{"formula": "Ga8TeSe7", "sg": "P3m1", "case": "biaxially strained by -2.4% in the (0001) plane, cell otherwise fixed", "xc": "PET-OMat-S+D3(BJ) (machine-learned potential)", "E_strained − E_unstrained [meV per atom]": 10.57, "average in-plane stress (σ_xx + σ_yy)/2 (tensile > 0) [GPa]": -2.957}